Computed values

La2Al3Sn (Pmm2) / DFT (PBEsol) / electrical resistivity at 300 K: 43.9 micro-ohm cm
Nb4V2Mo3 (P-3m1) / DFT (PBEsol) / electrical resistivity at 300 K: 13.8 micro-ohm cm
Ta3Pd (#65) / r2SCAN meta-GGA / electrical resistivity at 300 K: 24.6 micro-ohm cm
Mo3Cu2Al3 (#156), at the lattice parameters of Ta3Cu2Al3 / r2SCAN meta-GGA / electrical resistivity at 300 K: 122.2 micro-ohm cm
Sc3ZrN4 (#65) / r2SCAN meta-GGA / electrical resistivity at 300 K: 11.2 micro-ohm cm
Pd5InGe (#123) / DFT (PBEsol) / electrical resistivity at 300 K: 7.7 micro-ohm cm
HfTiIr2Au2Ga2 (P-4m2) / DFT (PBEsol) / electrical resistivity at 300 K: 123.2 micro-ohm cm
TiIrRhIn (#119) / DFT (PBEsol) / electrical resistivity at 300 K: 12.9 micro-ohm cm